Calculated properties

[r²SCAN+rVV10] OH-terminated amorphous HfO2 (6.7 OH nm⁻²), reaction AlMe3 → AlMe2* + Me* (AlMe3 = trimethylaluminium), 1.19 nm² surface unit cell (remark: one patch of a glass that a learned potential made): Al–O bond length of the newly formed bond in the product = 1.83 angstrom, C–Hf bond length of the newly formed bond in the product = 2.32 angstrom
[RPBE//r²SCAN+rVV10] H-covered Ge(001)-2×1, with one B atom as the first atom's partner in its dimer, reaction H* + H* → H2(g) (recombinative desorption) at neighbouring atoms of two dimers in one row (Ge-H and Ge-H), no H on B, 2.56 nm² cell (remark: not checked against measurements): reaction energy ΔE_r to the isolated products = 0.93 eV, surface reaction energy excluding product desorption = 0.96 eV, E_des (product) = -0.03 eV
[ωB97M-V//r²SCAN+rVV10] α-AlF3(01-12) plus one AlF3 unit, reaction Al* + 3 F* + HI(g) → AlF2I(g) + HF(g) at the added Al atom (originally bonded to 5 F), surface unit cell of 1.92 nm² (remark: r2SCAN+rVV10 missed its lab check on which materials etch): overall reaction energy, normalized per atom removed = 3.64 eV
[ωB97X-D3(BJ)] gaseous GaH2(AsH3), name: (arsine)dihydridogallium: Ga Hirshfeld charge = 0.06 e, charge from Hirshfeld population analysis on each terminal H bound to the central Ga = -0.14 e, Hirshfeld charge on the arsine ligand = 0.22 e, Hirshfeld spin on Ga = 0.74, Hirshfeld ρ_s per terminal H at the central Ga = 0.06, Hirshfeld spin population on the arsine ligand = 0.14
[r²SCAN+rVV10] bare Ru(0001) surface, reaction SiMe3Cl → SiMe3* + Cl* (SiMe3Cl = chlorotrimethylsilane), 1.01 nm² surface unit cell: d_TS(Si–Cl) of the bond cleaved in the reaction = 2.44 angstrom, lower bound for the imaginary normal-mode frequency of the first-order saddle point = 159 cm-1
[r²SCAN-D4/SMD//B3LYP-D4] the aqueous cleavage of the Si-N bond of Si(NH2)-NH at a corner of the cage Si4(NH)6, whose other corners bear H (a cluster model of silicon nitride) by H3PO4, 3 further explicit waters, etchant at 1 mol/L, an alternative to the lowest path found, associative path (remark: this method missed its lab check; ωB97M-V's Si-N barriers are far below those from measured etch rates): activation free energy at 25 °C (largest rise from the reactants or any earlier minimum) = 27.5 kJ/mol
[PBEsol] Ge-doped t-ZrO2 (P42/nmc, 6.25% Ge on cation sites), in-plane lattice fixed to the polar phase's (111) plane at +3% biaxial strain, most stable orientation of this phase, one Zr30Ge2O64 special quasirandom structure (remark: not checked against measurements; the tetragonal cell is distorted, and is tetragonal only on average): shortest cell edge in the pseudocubic setting = 5.093 angstrom, intermediate axis length of the pseudocubic unit cell = 5.136 angstrom, longest pseudocubic lattice constant = 5.251 angstrom
[r²SCAN+rVV10] HfO2:(Gd,Ta) in the polar Pca2₁ phase, on 3.12% and 3.12% of cation sites respectively, unstressed, one Hf30GdTaO64 SQS, uniform polarization inversion, polar → tetragonal → reversed polar (remark: this method missed its lab check; real films switch at far lower fields): forward-switching intrinsic E_c, from the steepest gradient of the energy–polarization path = 17.7 MV/cm, intrinsic coercive field for backward switching, from the steepest slope of the energy path = 17.8 MV/cm
[harmonic transition-state theory on RPBE//rev-vdW-DF2] reaction CpH* → (Cp)* + H* on Al/Ni-terminated NiAl(110) precovered with 6.4 Al(CH3) per nm², 0.94 nm² surface supercell (remark: the layer rearranges into a higher form than its reference, and a lower one may exist; the reactant is unbound in this method, so this means little): log10 k_fwd (s⁻¹) at 200 °C = -31.0, log10 k_fwd (s⁻¹) at 300 °C = -23.7, log10 k_fwd (s⁻¹) at 400 °C = -18.5
[LDA] a 4-layer stack of H-MoTe2 in AbA BcB CaC AbA stacking, sites lettered from the bottom, anions in capitals, in an applied vertical field D/ε0, positive upward, atoms held fixed, steps are vacuum above minus below, without the applied field's own drop (remark: not checked against measurements): electrostatic potential jump at a displacement field of 2 V/nm = 4858.0 mV
[PBE0-D3(BJ)//ωB97X-D3(BJ)] gaseous NiCpF⁺, doublet, cation of: (cyclopentadienyl)fluoronickel: electronic energy of the S = 3/2 state relative to the S = 1/2 state = 0.49 eV
[r2SCAN] HfO2 (Pca2₁) doped with Ce at 25% of the cation sublattice, stress-free boundary conditions, one quasirandom Hf24Ce8O64 simulation cell, whole-cell polarization switching that swaps polar and spacer layers (remark: the same calculation in r2SCAN+rVV10 missed its lab check; real films switch at far lower fields): forward-switching intrinsic E_c, from the steepest gradient of the energy–polarization path = 9.0 MV/cm, intrinsic coercive field for backward switching, from the steepest slope of the energy path = 6.2 MV/cm
[ωB97X-D3(BJ)] gas-phase silylation reaction Rh(CH2CHCH2)3 + SiHCl3 → Rh(CH2CHCH2)2(SiCl3) + CH3CHCH2: newly formed Rh–Si bond distance in product 1 = 2.24 angstrom, Mayer bond order of the first product's new rhodium–silicon bond = 0.95, Hirshfeld charge of Rh in the first product = 0.23 e, r(H–C) for the bond formed in the second product = 1.10 angstrom, second-product Mayer bond order for the newly created H–C bond = 0.96
[transition-state theory on r²SCAN+rVV10] Si(001)-(2×1) with all other surface sites capped by H, reaction H2O(g) → OH* + H* (dissociative adsorption) at the two atoms of one dimer (bare Ge and bare Ge), surface cell area 2.36 nm² (remark: this method missed its lab check on barriers): log10 of the reaction rate per free site in s⁻¹ from the gas at 1 Torr and 400 °C = 2.4, log10 of the reaction rate per free site in s⁻¹ from the gas at 1 Torr and 600 °C = 2.4, log10 of the reaction rate per free site in s⁻¹ from the gas at 1 Torr and 800 °C = 2.5, log10 of the reaction rate per free site in s⁻¹ from the gas at 1 Torr and 1000 °C = 2.5, log k (base 10, s⁻¹) referenced to the adsorbed state, T = 400 °C = 8.1, log k (base 10, s⁻¹) referenced to the adsorbed state, T = 600 °C = 8.9
[LC-ωPBE-D3(BJ)/SMD//B3LYP-D4] aqueous-phase scission of the hafnium–oxygen bond in Hf(OH)3-OHf(OH)3 (a molecular model for HfO2) by the HF2⁻ ion, 1 further explicit water, etchant at 1 mol/L, a path on which the metal first binds the new group (remark: this method missed its lab check; includes the metal's uptake of water; the metal may hold too few waters; with so few waters the separated reactants lie too high, so the etchant seems too reactive; forms with a further bridge, which can be much lower, were left out): free energy of the pre-reaction complex with respect to the isolated reactants at 25 °C = -4.4 kJ/mol, ΔG for forming the first intermediate, with the bond unbroken and a new non-water ligand on the metal, from the separate reactants at 25 °C = -67.8 kJ/mol, ΔG_TS2 relative to the free reactants (Hf-F bond forming, T = 25 °C) = -45.4 kJ/mol, Gibbs free energy of the second intermediate (bond intact, new non-water ligand on the metal) relative to the separated reactants at 25 °C = -126.3 kJ/mol, free energy of the H-transfer transition state TS3 relative to the isolated reactants at 25 °C = -78.5 kJ/mol, free-energy change from the separated reactants to the third intermediate at 25 °C (scissile bond intact, incoming non-water group coordinated to the metal) = -136.2 kJ/mol
[a collision-limit estimate on ωB97M(2)//PBE0-D3(BJ)] gas-phase reaction GeHBr3 → GeHBr2 + Br (remark: not checked against measurements): common logarithm of an upper bound on the high-pressure-limit rate constant in s⁻¹ at 200 °C = -18.2, common logarithm of an upper bound on the high-pressure-limit rate constant in s⁻¹ at 300 °C = -12.0, common logarithm of an upper bound on the high-pressure-limit rate constant in s⁻¹ at 400 °C = -7.7